Crystal & Space group & Case & Method & Remark & Result \\
\hline
K2InCl4F & P4/mmm & - & r2SCAN+rVV10 & has imaginary modes; without LO-TO splitting & top zone-centre optical mode 484 cm-1 \\
Sr2Sn3O8 & P63mc & - & DFT-r2SCAN & - & high-frequency dielectric constant 3.40; lattice contribution to the permittivity ε$_{latt}$ 5.38; refractive index 1.84; birefringence Δn 0.164; reflectance R (hν < E$_{g}$) 0.088; α$_{e}$ 21.4 Å³ per formula unit \\
CdInAsS & R3m & - & HSE06 + SOC & - & undoped electrical conductivity over relaxation time along the a axis at 600 K 0.0012 ×10¹⁸ per Ω m s; undoped electrical conductivity over relaxation time along the a axis at 900 K 0.031 ×10¹⁸ per Ω m s; intrinsic σ/τ along c at 600 K 0.00076 ×10¹⁸ per Ω m s; intrinsic σ/τ along c at 900 K 0.020 ×10¹⁸ per Ω m s \\
YZnAsO & P4/nmm & at 300 K & DFT-r2SCAN & - & frequency at which the normalised accumulated lattice thermal conductivity reaches 50% 66 cm-1; frequency at which the normalised accumulated lattice thermal conductivity reaches 90% 402 cm-1 \\
TlFeBr3 & Pnma & - & r2SCAN+U+rVV10 and HSE06 & - & maximum polar LO phonon wavenumber 232 cm-1 \\
huntite-type YGa3(BO3)4 & R32 & electrons & r2SCAN + SOC & - & (PF/τ)_max (300 K) 7.8 ×10¹⁰ W/(m K² s); (PF/τ)_max (600 K) 18 ×10¹⁰ W/(m K² s); (PF/τ)_max (900 K) 24 ×10¹⁰ W/(m K² s) \\
Mg$_{2}$TaN$_{3}$ & C2/m & - & DFT-r2SCAN & - & total (electronic + ionic) dielectric constant 57.8 \\
BaSrCu$_{2}$Se$_{2}$F$_{2}$ & P4mm & - & DFT-r2SCAN & - & largest component of the Pockels tensor 1.75 pm/V; maximum n³r 25.8 pm/V; maximum electro-optic figure of merit n³r/ε (ε along the field) 2.17 pm/V \\
Sr$_{2}$CaAl$_{2}$As$_{4}$ & C2/m & mobile holes (h⁺) & r2SCAN + SOC & The undoped crystal's own electrons and holes change the coefficient by 10 μV/K or more up to 10¹⁸ per cm³ at 600 K and up to 10¹⁹ at 900 K, and the second set's often at heavier doping and lower temperature too. Those values, of which some even have their sign reversed, hang on the gap, and on giving electrons and holes the same relaxation time. r2SCAN usually makes a gap too narrow. HSE06 gives these bands a gap of 0.78 eV & thermoelectric power (TEP) at 600 K with doping of 1e+18 per cubic centimetre 477 μV/K; thermoelectric power (TEP) at 600 K with doping of 1e+19 per cubic centimetre 410 μV/K; thermoelectric power (TEP) at 600 K with doping of 1e+20 per cubic centimetre 222 μV/K; thermoelectric power (TEP) at 600 K with doping of 1e+21 per cubic centimetre 71 μV/K \\
monoclinic MnSb$_{2}$S$_{4}$ & - & - & r2SCAN+rVV10 & - & vibrational contribution to the free energy at 50 K 31 meV per atom; vibrational contribution to the free energy at 100 K 27 meV per atom; vibrational contribution to the free energy at 200 K 7 meV per atom; vibrational contribution to the free energy at 298 K -24 meV per atom; vibrational contribution to the free energy at 600 K -161 meV per atom; vibrational contribution to the free energy at 1000 K -402 meV per atom \\
thallous tetrafluoroborate (TlBF$_{4}$) & Pnma & free carriers (electrons) & HSE06 + SOC & - & thermoelectric power (TEP) at 600 K with doping of 1e+18 per cubic centimetre -642 μV/K; thermoelectric power (TEP) at 600 K with doping of 1e+19 per cubic centimetre -444 μV/K; thermoelectric power (TEP) at 600 K with doping of 1e+20 per cubic centimetre -252 μV/K; thermoelectric power (TEP) at 600 K with doping of 1e+21 per cubic centimetre -96 μV/K \\
CaAu$_{2}$F$_{8}$ & I422 & mobile holes (h⁺) & r2SCAN + SOC & - & (PF/τ)_max (300 K) 19 ×10¹⁰ W/(m K² s); (PF/τ)_max (600 K) 27 ×10¹⁰ W/(m K² s); (PF/τ)_max (900 K) 26 ×10¹⁰ W/(m K² s) \\